[r2SCAN + SOC] SnZn2GeN4 (Pmn2_1), conduction electrons: absolute Seebeck coefficient S(T = 300 K) at doping level N = 1e+18 cm⁻³ = -242 uV/K, absolute Seebeck coefficient S(T = 300 K) at doping level N = 1e+19 cm⁻³ = -88 uV/K, absolute Seebeck coefficient S(T = 300 K) at doping level N = 1e+20 cm⁻³ = -25 uV/K
[PBEsol + SOC] Ta3B4 (tantalum boride) (Immm): plasma frequency = 5.7 eV, Fermi-surface rms of the electron group velocity = 0.70 ×10⁶ m/s, N_↑(E_F) + N_↓(E_F) = 0.26 per eV per atom, dimensionless electron–phonon coupling (EPC) strength λ = 0.36, electron–phonon transport coupling constant λ_tr = 0.36, phonon energy at which the cumulative transport electron-phonon coupling reaches half its total = 22 meV
[r2SCAN + SOC] RbInTe2 (rubidium indium telluride) (I4/mcm): intrinsic Seebeck coefficient along the a axis at 600 K = -515 uV/K, intrinsic Seebeck coefficient along the a axis at 900 K = -351 uV/K, undoped thermopower at 600 K with ∇T along c = -688 uV/K, undoped thermopower at 900 K with ∇T along c = -489 uV/K
[DFT-r2SCAN] CuMgZn2Se4 (copper magnesium zinc selenide) (I-42m), temp. 300 K: percentage ratio of third-order to harmonic forces under classical thermal sampling = 25, four-phonon percentage of the total scattering rate of heat-carrying phonons = 18, percentage contribution of tunneling to thermal conductivity = 1
[r2SCAN+rVV10] TiSb3S8 (R-3m): maximum phonon frequency = 352 1/cm, phonon band centre = 195 1/cm, equivalent Debye temperature for the first phonon frequency moment = 374 K, largest gap in the phonon spectrum = 0 1/cm, phonon zero-point energy E_ZP = 36.2 meV/atom, specific heat at constant volume at 298 K = 0.411 J/(g K)
[DFT-r2SCAN] Zn2VN3 (zinc vanadium nitride) (Cmc2_1) (remark: signs depend on the cell's orientation): 33 component of the linear electro-optic tensor r = -6.97 pm/V, 42 component of the linear electro-optic tensor r = 2.46 pm/V, 23 component of the linear electro-optic tensor r = 2.32 pm/V, 51 component of the linear electro-optic tensor r = 1.86 pm/V, 13 component of the linear electro-optic tensor r = 0.83 pm/V
[HSE06 + SOC] Cd4TeSeS2 (I-42m), holes in the valence band: (PF/τ)_max (300 K, abs(S) ≥ 100 μV/K) = 6.8 ×10¹⁰ W/(m K² s), (PF/τ)_max (600 K, abs(S) ≥ 100 μV/K) = 26 ×10¹⁰ W/(m K² s)
[r2SCAN+U] K2Mn3H4P4O12 (R-3m): lattice vibrational free energy at 50 K = 108 meV/atom, lattice vibrational free energy at 100 K = 107 meV/atom, lattice vibrational free energy at 200 K = 98 meV/atom, lattice vibrational free energy at 298 K = 82 meV/atom, lattice vibrational free energy at 600 K = 4 meV/atom, lattice vibrational free energy at 1000 K = -149 meV/atom